Compound & Space group & System & Theory & Remark & Result \\
\hline
interstitial hydrogen near the interface between HfO2 and Ge(001) & - & 0.5 Å into the Ge from interface 2, the lower (001) face of Ge against HfO2, bonded to 1 O at charge +1, bonded to 1 O at charge -1 & HISS & one site in one model; one charge is only metastable; the H stays a proton, with its electrons on the stack's own atoms; its depth differs with its charge; the same calculation in HSE06 missed its lab check & transition level above valence band of Ge (+1/-1) 1.08 eV; transition level above valence band of Ge (0/-1) -1.46 eV \\
(Ba, Hf) co-substituted perovskite CaTiO3 (4 Ba on Ca sites and 4 Hf on Ti sites per 8 formula units) & - & one quasi-random cell, stress-free, space group P1 & DD-PBE0 on r²SCAN+rVV10 geometries & not checked against measurements & calculated band gap 4.4 eV \\
gas-phase abstraction reaction of Cl atoms with Si(CH3)4 to give Si(CH2)(CH3)3 and HCl & - & - & transition-state theory with Eckart tunneling on ωB97M-V//ωB97X-D3(BJ) & - & log10 of the rate constant in cm³ molecule⁻¹ s⁻¹ (100 °C, high-pressure limit) -9.7; log10 of the rate constant in cm³ molecule⁻¹ s⁻¹ (200 °C, high-pressure limit) -9.9; log10 of the rate constant in cm³ molecule⁻¹ s⁻¹ (300 °C, high-pressure limit) -10.0; log10 of the rate constant in cm³ molecule⁻¹ s⁻¹ (400 °C, high-pressure limit) -10.1 \\
bare α-Al2O3(0001) & - & B atom (bonded to 3 H, and to O of the surface) of intact adsorbed BH3, coverage 0.73 per nm² & r²SCAN+rVV10 & - & shortest bond length B-H 1.19 Å; longest bond length B-H 1.32 Å; bond length B-O (to the surface) 1.56 Å; height above the adsorbate-free surface's top heavy atom 1.5 Å \\
CoAl & Pm-3m & in biaxial tension in (100), equal strains in the plane, free along its normal & r2SCAN & run without spin, though a magnetic state lies lower at the highest stress & distance between the Co-Co neighbours that the load stretches most (at 0% biaxial strain) 2.820 Å; distance between the Co-Co neighbours that the load stretches most (at 0.8% biaxial strain) 2.842 Å; distance between the Co-Co neighbours that the load stretches most (at 2% biaxial strain) 2.876 Å; distance between the Co-Co neighbours that the load stretches most (at 4% biaxial strain) 2.933 Å \\
C_3≡C• near the diamond(111) interface with SiO2 & - & 0.7 Å into the diamond from interface 1, total charge 0, reaction: C• + H2O → C-OH + H & HISS & one path at one site in one model; not checked against measurements & energy of the initial state relative to the neutral dangling bond alone and H2O in the gas -0.06 eV; energy of the transition state relative to the neutral dangling bond alone and H2O in the gas 3.42 eV; energy of the final state relative to the neutral dangling bond alone and H2O in the gas 2.38 eV \\
Si(110) surface with each topmost Si atom bonded to one H atom & - & etch step (*Si)(*SiH)2Si• + SF6(g) → (*Si)(*SiH)2SiF + SF5(g) (the dangling bond taking F from SF6), 1.25 nm² cell & HSE06-D3(BJ)//r²SCAN+rVV10 with a ωB97M-V cluster correction & r2SCAN+rVV10 missed its lab check on barriers; semilocal DFT tends to lower or remove radicals' barriers & activation barrier (from the adsorbed state) 0.66 eV; transition-state energy (relative to the separated reactants) 0.50 eV; reverse barrier (from the adsorbed products) 2.17 eV; overall barrier (largest rise from any state to a later one, desorption included) 0.66 eV \\
transition state for the gas-phase ligand-exchange reaction Si(OCH3)4 + GeH4 → SiH(OCH3)3 + GeH3OCH3 & - & singlet path & ωB97X-D3(BJ) & - & Ge-O distance (forming bond) 1.91 Å; Ge-O Mayer bond order (forming bond) 0.60 \\
Ir(111)-(2×2)-O (θ = 1/4, fcc sites) & - & surface O atom (bonded to 3 Ir, and to Al of the adsorbate; 0.1 Å above the adsorbate-free surface's top heavy atom) beside intact adsorbed AlMeCl2, coverage 0.98 per nm² & RPBE ΔSCF on r²SCAN+rVV10 geometries & its lab check passed, but had no case like this; at best metastable, as a reacted form is lower & core-level O 1s binding energy (from the Fermi level, calibrated to one measured line) 530.57 eV \\
wurtzite aluminum nitride & P63mc & substitutional Ga impurity at the Al site next to a substitutional Si impurity at the Al site, charge -1, atom: Si with 4 N at 1.68 to 1.80 Å, part of the defect & PBEsol ΔSCF on r²SCAN geometries & such values missed their lab check; the frozen core may make Si's shifts 10 to 20% too large & core-level Si 2p binding-energy shift (relative to Si on Al's site at charge +1) -1.34 eV \\
amorphous mixed oxide of indium, gallium and zinc in the atomic proportions 5:1:3 & - & O atom (bonded to 4 In; 3.06 Å from the defect) at an O vacancy (charge 0; the missing O was bonded to 2 In, 1 Ga and 1 Zn; nearest metals In at 1.7 Å, In at 1.9 Å, Zn at 2.6 Å, Ga at 3.2 Å and Ga at 3.3 Å) & HSE06 on r²SCAN geometries & such values missed their lab check; a learned potential made the glass; the sign means little, as η is near 1 & quadrupole coupling C_Q of ¹⁷O 1.75 MHz \\
diamond-cubic Ge & Fd-3m & In on Ge's site next to N on Ge's site, at the measured lattice, charge -1, spin 1/2, about C3v symmetry, nucleus: Ge with 4 Ge at 2.45 to 2.46 Å, 9.72 Å from the atom with the most spin, mean of 3 alike & HSE06 & the cell is far too small for this state; sensitive to the k-mesh; rough, as it's sensitive to the k-mesh; the isotropic part lacks core polarization & principal ⁷³Ge hyperfine value (smallest in size) -6.66 MHz; principal ⁷³Ge hyperfine value (middle in size) -6.66 MHz; principal ⁷³Ge hyperfine value (largest in size) -7.06 MHz \\
an O vacancy with added H near the interface of Hf0.5Zr0.5O2/SiO2 on Si(001) & - & 0.1 Å into the amorphous SiO2 from interface 2, the first interface of SiO2 with Hf0.5Zr0.5O2 & HSE06 & one site in one model; the passivant doesn't stay bonded at the defect; its depth differs with its charge & net spin moment (charge state +2) 1 μB; length of the H atom's shortest bond, to O (charge state +2) 0.981 Å; intrinsic atomic orbital (IAO) charge of the H atom (charge state +2) 0.39 e; largest Hirshfeld spin of one atom, on Zr (charge state +2) 0.48 μB \\
amorphous mixed oxide of indium, gallium and zinc in the atomic proportions 2:1:2 & - & Zn atom (bonded to 5 O; to 4 O without the defect; 3.03 Å from the defect) at an O vacancy with one H 3.5 Å away (charge -1; as H on metal; the missing O was bonded to 2 In and 1 Zn; the metals nearest to the vacant site are In at 1.6 Å, Zn at 1.7 Å, Zn at 1.8 Å, In at 3.6 Å and Zn at 4.0 Å) & HSE06 on r²SCAN geometries & such values missed their lab check; a learned potential made the glass; metals trap two of the electrons, and in HSE06 such forms are almost never as stable as charge +1 & quadrupole coupling C_Q of ⁶⁷Zn 13.1 MHz \\
a-GaZnO (Ga:Zn = 5:1) & - & O atom (bonded to 2 Ga and 1 Zn; 3.94 Å from the defect) at an O vacancy holding two H (charge +2; as one H on metal and a hydroxyl; the missing O was bonded to 3 Ga; nearest metals Ga at 1.8 Å, Ga at 2.0 Å, Ga at 2.2 Å, Ga at 3.1 Å and Zn at 3.6 Å) & LAK on r²SCAN geometries & such values missed their lab check; a learned potential made the glass & quadrupole coupling C_Q of ¹⁷O 4.85 MHz \\
amorphous In-Ga-Zn oxide (In:Ga:Zn = 2:3:1) & - & O atom (bonded to 1 In, 1 Ga and 1 Zn at 1.83 to 2.10 Å), defect-free, quenched sample 5 & HSE06 on r²SCAN geometries & such values missed their lab check; a learned potential made the glass & quadrupole coupling C_Q of ¹⁷O 4.89 MHz \\
hexagonal La2O3 & P-3m1 & Fe on La's site, net spin 4 μB at charge -1 and 3 μB at charge -2 & DD-r²SCAN & it has rearranged away from the named sites; one vibration describes it poorly; the host also self-traps holes; such values missed their lab check & emission width at 0 K (hole capture at charge -2) 0.37 eV \\
amorphous In-Ga-Zn oxide (In:Ga:Zn = 5:1:6) & - & O atom (bonded to 2 In and 2 Zn; 3.06 Å from the defect) at an O vacancy holding one H (charge +1; as H on metal; the missing O was bonded to 4 Zn; nearest metals Zn at 1.9 Å, Zn at 1.9 Å, Zn at 1.9 Å, Zn at 2.2 Å and Ga at 3.4 Å) & HSE06 on r²SCAN geometries & such values missed their lab check; a learned potential made the glass; the sign means little, as η is near 1 & quadrupole coupling C_Q of ¹⁷O 1.41 MHz \\
h-BN & P63/mmc & Be on B's site next to interstitial H, at the measured lattice, charge 0, atom: Be with 3 N at 1.53 to 1.65 Å, part of the defect & r2SCAN & - & Bader charge of Be (ground state) 1.66 e \\
glassy HfAl2O5 & - & reaction Hf-O + H2 → Hf-H + H-O of one molecule with one Hf-O bond, at one 2.11 Å bond picked as typical, with the attacked Hf bonded to 8 O, and the leaving O to 2 Al and 1 Hf at angles of 106° and 113° to the bond & rev-vdW-DF2 on r²SCAN+rVV10 geometries & barely checked against measurements; a learned potential made the glass; other bonds change too; probably about 0.2 eV too low, to judge by coupled cluster on molecules; the search is unsure in glasses with a metal; the attacked bond doesn't fully break & transition-state energy (relative to the free gas and the empty glass) 2.57 eV; activation barrier (from the molecule's lowest state beside the bond) 0.94 eV \\
cubic Ni3Si (trinickel silicide) & Pm-3m & Ti diffusion by exchange with a vacancy, on Ni's site, paired with a vacancy of Ni & optB86b-vdW on r²SCAN geometries & the same calculation in r2SCAN missed its lab check; an upper bound & activation energy of diffusion at a fixed vacancy concentration 0.85 eV \\
cleavage of Si3H8* into SiH3SiHSiH3* + H* on a tetragonal WSi2(112) slab terminated by Si and pre-covered by 9.6 CO per nm² & - & 1.24 nm² cell & harmonic transition-state theory on RPBE//rev-vdW-DF2 & the surface itself rearranges; the layer rearranges into a lower form than its reference; the layer has a lower arrangement that the search missed; counts from the reactant's rearranged layer; the top may be too high, as its layer is in a higher form than the reactant's; the search may have missed a lower arrangement of the layer; may include a further rebuilding of the surface; the layer is metastable; the reactant is unbound in this method, so this means little & log10 of the forward rate constant in s⁻¹ (200 °C) -14.2; log10 of the forward rate constant in s⁻¹ (300 °C) -9.7; log10 of the forward rate constant in s⁻¹ (400 °C) -6.5 \\
reaction Mo(cyclo[CCHCHCHCH])* → Mo* + cyclo[CCHCHCHCH]* on Si-terminated hexagonal MoSi2(10-11) & - & - & r²SCAN+rVV10//rev-vdW-DF2 & this method puts whole depositions too far uphill & reaction energy (each species adsorbed separately) 1.87 eV \\
a single Ni adatom at a close-packed step of Nb(110) & - & - & transition-state theory on PBEsol & the same calculation in r2SCAN+rVV10 missed its lab check on barriers & rate per path of descending the step by a hop (25 °C) 3.7e-06 s⁻¹; rate per path of descending the step by a hop (100 °C) 0.013 s⁻¹; rate per path of descending the step by a hop (250 °C) 150 s⁻¹; rate per path of descending the step by a hop (400 °C) 27000 s⁻¹ \\